Computed values

Calculations on hexagonal Zr6GeBi2(10-10) surface [P-62m] (13.2 Å thin film) with HSE06 yield a work function φ of 3.73 eV.
With PBEsol, we obtain for a slab model of the (100) surface of YCu2Si2 (about 8 Å thick, with gold in place of the outermost copper) a work function φ of 4.42 eV.
With HSE06, we obtain for monoclinic Ta4WC5(100) surface [C2/m] (18.0 Å thin film) a work function φ of 4.22 eV.
Calculations on tetragonal EuRhSi3(100) surface [I4mm] (4.2 Å thin film) with r2SCAN yield a work function φ of 4.25 eV.
Calculations on a sheet of TaSn3S8 [C2/m] (1 layer) with rVV10 yield a work function φ of 5.73 eV.
With PBEsol, we obtain for a slab model of the (001) surface of Zr4NbC4 (roughly 9 angstroms thick, using the ordered phase's crystallographic axes) a work function φ of 3.59 eV.
With MS-PBEl, we obtain for hexagonal YSi2(10-11) surface (10.4 Å thin film) a work function φ of 3.86 eV. Measurements on YSi2 (phase not stated) find a work function of 3 eV.
Calculations on orthorhombic BaRu2Ge2(010) surface [Fddd] (7.9 Å thin film) with GAM yield a work function φ of 3.62 eV.
Calculations on orthorhombic Ti3SiO(110) surface [Cmcm] (6.0 Å thin film) with PBEsol yield a work function φ of 3.56 eV.
With r2SCAN+rVV10, we obtain for the (100) surface of SrGaP [Pnma] (10.8 Å film) (remark: doubtful) a work function φ of 3.72 eV.
With HSE12s, we obtain for rhombohedral Sc4S(10-11) surface [R-3m] (5.8 Å thin film) (remark: doubtful: the cells may differ in a second way, such as a distortion that only some of them made, so their differences needn't come from the stated change) a work function φ of 3.40 eV.
Calculations on the (010) surface of V3Se4 [C2/m] (5.0 Å film) with r2SCAN (remark: not the ground state; doubtful) yield a work function φ of 5.17 eV.
Calculations on monoclinic Co2AgCu2Al5(010) surface [Cm] (8.0 Å thin film) with HSE06 yield a work function φ of 4.59 eV.
Calculations on rhombohedral Mo6Cr7(10-11) surface [R-3m] (8.2 Å thin film) with HISS yield a work function φ of 4.34 eV.
Calculations on orthorhombic Y2CuGe6(010) surface [Amm2] (8.0 Å thin film) with PBEsol yield a work function φ of 4.11 eV.
With r2SCAN+SOC, we obtain for tetragonal BaCaZn(100) surface [I4mm] (13.5 Å thin film) a work function φ of 2.72 eV.
Calculations on cubic MgRhSb(110) surface [F-43m] (8.7 Å thin film) with r2SCAN+SOC yield a work function φ of 4.15 eV.
With LDA, we obtain for tetragonal CsCuF3(100) surface [P4/mbm] (9.7 Å thin film) (remark: doubtful) a work function φ of 6.09 eV.
With PBEsol, we obtain for the (10-10) surface of Ti6Ga2As [P-62m] (18.1 Å film) a work function φ of 4.12 eV.
With HSE06, we obtain for a slab model of the (110) surface of MnAu8Cu2 (thickness: approx. 8 Å, indexing: ordered cell, substitution: Hg for outermost Au) a work function φ of 4.47 eV.
Calculations on tetragonal Hf2NbGa(110) surface [P4/mmm] (12.1 Å thin film) with r2SCAN yield a work function φ of 4.39 eV.
With SG4, we obtain for cubic TiNb2Mo(110) surface [Fm-3m] (9.1 Å thin film) a work function φ of 4.39 eV.
With HSE06, we obtain for the (0001) surface of Au2Bi3 [P63/mmc] (20.0 Å film) a work function φ of 4.22 eV.
Calculations on trigonal ZrNb3CN3(11-20) surface [P3m1] (7.6 Å thin film) with HSE06 yield a work function φ of 3.92 eV.
Calculations on monoclinic Ti2Nb2CN3(010) surface [C2/m] (4.6 Å thin film) with HSEsol yield a work function φ of 3.56 eV.
Calculations on a (10-11) film of VB2 (about 8 Å thick, with Ta for the outermost V) with mBEEF yield a work function φ of 4.37 eV.
Calculations on tetragonal Cu3InSe4(100) surface [I-42m] (14.0 Å thin film) with LDA yield a work function φ of 5.11 eV.
Calculations on tetragonal RuRh8(100) surface [I4/mmm] (8.0 Å thin film) with r2SCAN yield a work function φ of 4.37 eV.
Calculations on tetragonal YTe2(100) surface [P4/nmm] (19.7 Å thin film) with optPBE-vdW yield a work function φ of 5.40 eV.
Calculations on cubic SnPtGe(110) surface [F-43m] (8.8 Å thin film) with optB88-vdW yield a work function φ of 4.48 eV.
With PBEsol+SOC, we obtain for orthorhombic Pt5Ni(010) surface [Cmmm] (5.8 Å thin film) a work function φ of 5.66 eV.
Calculations on a slab model of the (10-11) surface of Pt2Sn5 (about 8 Å thick, with lead in place of the outermost tin) with r2SCAN yield a work function φ of 3.99 eV.